Sr2MgIn3Al4 [P-4m2], Sn substituting for Al (site 1 of 3), 1 in 16 by rVV10 => density of states within about 0.4 eV of the Fermi energy 0.301 states/eV per atom
Zr6CoSn2 [P-62m] by MS-B86bl => density of states within about 0.4 eV of the Fermi energy 1.034 states/eV per atom
TiAl3-type Pd₃In, Zr_In, site fraction 1/8 by optB86b-vdW => density of states within about 0.4 eV of the Fermi energy 0.493 states/eV per atom
Ni3 Pd1 Sn4 Sr2 [P-4m2, tetragonal] by HSE03 => density of states within about 0.4 eV of the Fermi energy 0.485 states/eV per atom
L10 VIr, Au_V, site fraction 1/16 by DFT-PBEsol => density of states within about 0.4 eV of the Fermi energy 1.042 states/eV per atom
Ca2 Cu3 O5 [Cmmm, orthorhombic] by DFT-HSE06 => density of states within about 0.4 eV of the Fermi energy 0.201 states/eV per atom
Hf6 N1 O1 [P-31c, trigonal] by DFT-r2SCAN => density of states within about 0.4 eV of the Fermi energy 0.480 states/eV per atom
Ir4 Sn4 Sr3 [I-42m, tetragonal], Ir_Sn×, 33-atom supercell by vdW-DF-C09 => density of states within about 0.4 eV of the Fermi energy 0.457 states/eV per atom
Ba1 Bi2 In4 [P4₂/mnm, tetragonal] by DFT (LDA) => density of states within about 0.4 eV of the Fermi energy 0.489 states/eV per atom
Mo3ReS6Se2 [Imm2], V substituting for Mo (next to 6 S), 1 in 6 by HSE06+D3(BJ) => density of states within about 0.4 eV of the Fermi energy 0.127 states/eV per atom
C4 Hf2 Nb1 Ta1 [R-3m, rhombohedral], V_Hf×, 32-atom supercell by DFT-HSE06 => density of states within about 0.4 eV of the Fermi energy 0.180 states/eV per atom
Co5 Ir1 Ni4 [P3m1, trigonal], Pd_Ni (site 2 of 4), Pd doping level: 25% by DFT (LDA) (remark: doubtful) => density of states within about 0.4 eV of the Fermi energy 1.442 states/eV per atom, spin polarisation in the vicinity of the Fermi level -13.83 %, total magnetization of the cell 7.297 μ_B, maximum local spin moment 1.758 μ_B
Al8 La1 Mg3 [P3m1, trigonal], Ge_Al (site 1 of 4), Ge doping level: 4.17% by SG4 => density of states within about 0.4 eV of the Fermi energy 0.428 states/eV per atom
Ir2 Mg1 Sc3 [P4/mmm, tetragonal] by EV93 => density of states within about 0.4 eV of the Fermi energy 0.530 states/eV per atom
Ca4PdAg [P4/mmm], neutral Ag-on-Pd antisite, 24-atom cell by DFT-r2SCAN => density of states within about 0.4 eV of the Fermi energy 0.615 states/eV per atom
Au1 In1 Pt1 Y1 [F-43m, cubic] by WC => density of states within about 0.4 eV of the Fermi energy 0.465 states/eV per atom
TiNb2Mo5 [I4/mmm] by r2SCAN+SOC => density of states within about 0.4 eV of the Fermi energy 0.764 states/eV per atom
Ba2 Cu1 O3 [Immm, orthorhombic], Hf_Cu, site fraction 1/5 by DFT-PBEsol => density of states within about 0.4 eV of the Fermi energy 0.129 states/eV per atom
P3 Ti5 [P6₃/mcm, hexagonal], Ta_Ti (5-fold site), site fraction 1/20 by optPBE-vdW => density of states within about 0.4 eV of the Fermi energy 0.860 states/eV per atom
Br2 I2 O1 W1 [C2/m, monoclinic] by optPBE-vdW => density of states within about 0.4 eV of the Fermi energy 0.319 states/eV per atom
Ga2 Pd4 Sc1 Zr1 [P-6m2, hexagonal], Zrᵢ×, 32-atom supercell by DFT-r2SCAN => density of states within about 0.4 eV of the Fermi energy 0.489 states/eV per atom
YMnCo4 [F-43m], neutral yttrium on the manganese site, cell size N_atoms = 24 by DFT-r2SCAN => density of states within about 0.4 eV of the Fermi energy 0.751 states/eV per atom, spin polarisation in the vicinity of the Fermi level -57.38 %, total magnetization of the cell 34.49 μ_B, maximum local spin moment 3.948 μ_B
As1 Cu1 Li2 [Cmcm, orthorhombic] by DFT-PBEsol => density of states within about 0.4 eV of the Fermi energy 0.081 states/eV per atom, arithmetic mean of the Voigt and Reuss shear moduli 30.46 GPa, Young's modulus (Voigt–Reuss–Hill average) 74.27 GPa, Poisson's ratio (Voigt–Reuss–Hill average) 0.219, polycrystalline P-wave velocity 4.562 km s⁻¹, speed of sound (shear waves, polycrystal) 2.736 km s⁻¹
Nb9 Se2 Te16 [P1, triclinic], near configuration by DFT-PBEsol => density of states within about 0.4 eV of the Fermi energy 0.412 states/eV per atom, defect–defect interaction energy (negative if attractive) -0.068 eV